Calculated properties

Crystal  Symmetry  Functional  Result
AgAu3C8  Amm2  rev-vdW-DF2  mass density 8.582 g cm⁻³; average nearest-neighbor distance ⟨dNN⟩ 1.937 Å; a 8.039 Å; lattice parameter b 3.338 Å; unit-cell parameter c 11.46 Å; average C-site bond length (first coordination sphere) 2.034 Å
SnSiO4  P-42_1m  DFT-PBE  mass density 5.722 g cm⁻³; average nearest-neighbor distance ⟨dNN⟩ 1.847 Å; a 4.525 Å; unit-cell parameter c 5.975 Å; average distance from the Si site to its 6 nearest neighbors 1.840 Å